Computed values

| crystal | symmetry | case | method | remark | result |
|---|---|---|---|---|---|
| monoclinic SnY₄PTe₂ | P2/m | P2/m site ordering, fraction of unlike pairs = 46% | r²SCAN+SOC | - | calculated band gap 0.00 eV |
| monoclinic Zr₂AuAg₃K₄S₈ | C2 | uniaxial strain ∥ [001]: +1.6%, transverse dimensions constant | r2SCAN | - | average electron effective mass 0.40 m0 |
| tetragonal Al₂FeB₂ | P4/mbm | - | r2SCAN | - | cell volume per atom 9.5 Å³ per atom |
| rhombohedral Zn₇STe₆ | R3̄m | - | PBEsol | - | cell volume per atom 21.7 Å³ per atom |
| Ruddlesden-Popper TiSr₂O₄ | - | +4.5% [110] uniaxial strain | PBEsol | - | calculated lowest direct bandgap 2.029 eV |
| orthorhombic Al₆Au₅Ag₃ | Amm2 | at 7.5 GPa | r2SCAN | - | a-axis length 4.762 Å; unit cell dimension b 4.763 Å; c lattice constant 19.19 Å; density 11.22 g/cm³; nearest-neighbor distance averaged over all atoms 2.629 Å; min. Al–1NN distance 2.570 Å |
| cubic ZnAg₂Sc | Fm3̄m | - | PET-MAD-S 1.6 (machine-learned potential) | - | formation energy from the elements -0.23 eV atom⁻¹ |
| InAlPBi | P3m1 | - | r2SCAN | - | cell volume per atom 28.7 Å³ per atom |
| Co2C | Pbcn | - | HSE06 | - | density of states within about 0.4 eV of the Fermi energy 0.548 states/eV per atom |
| Cs2InF5 | P4/mmm | - | GAM | - | formation energy from the elements -2.77 eV atom⁻¹ |
| rhombohedral ordered Cd₀.₃₇₅Zn₀.₆₂₅Te | R3m | - | PET-OMAD-S+D3(BJ) (machine-learned potential) | - | cell volume per atom 29.1 Å³ per atom |
| In2CS | I-42d | - | PBEsol+D3 | - | θD from elastic constants 311.9 K |
| trigonal PtNi₂ | P3̄m1 | lattice fixed to that of Ir₂Pt | PET-OMat-S (machine-learned potential) | - | K0 82 GPa |
| tetragonal AlSnMg₆ | P4/mmm | (100) plane strained biaxially by +1.5%, remaining dimensions unchanged | r2SCAN | - | density of states within about 0.2 eV of the Fermi energy 0.400 states/eV per atom; strain energy 3.570 meV per atom; average in-plane stress (σxx + σyy)/2 (tensile > 0) 1.667 GPa |
| rhombohedral Sn₃Ge₂SiN₈ | R3m | - | HSE06 | - | calculated lowest direct bandgap 2.055 eV; hole effective mass (harmonic mean over directions) 0.647 m0 |
| orthorhombic NiPdCo | Imm2 | - | MACE-MPA-0 (machine-learned potential) | - | cell volume per atom 12.6 Å³ per atom |
| tetragonal PtNi₂Ti | P4/mmm | - | PBEsol | - | θD from elastic constants 452.1 K |
| triclinic C₈H₁₄O₄ | P1 | at 0.5 GPa | PBEsol+D3 | doubtful | average electron effective mass 5.93 m0 |
| triclinic MgSb₄O₈ | P1̄ | - | r2SCAN | - | average electron effective mass 1.09 m0 |
| Zr2Ni4GaSb | P-3m1 | +2% uniaxial strain along [1-100] | PBEsol | - | calculated band gap 0.00 eV |
| trigonal Ni₂Ti₅Si₂Ge₂ | P3m1 | - | PET-OMat-S (machine-learned potential) | - | lowest q = 0 optical phonon frequency ν_opt (minus sign if imaginary) -75.93 1/cm |
| monoclinic Cu₇TlO₄ | C2/m | - | PBEsol | - | cell volume per atom 14.1 Å³ per atom |
| monoclinic MgGeP₂ | Cm | - | r2SCAN | - | cell volume per atom 22.5 Å³ per atom |
| rhombohedral PtCoW₂Si₂ | R3̄m | - | HSE06 | - | density of states within about 0.2 eV of the Fermi energy 0.524 states/eV per atom |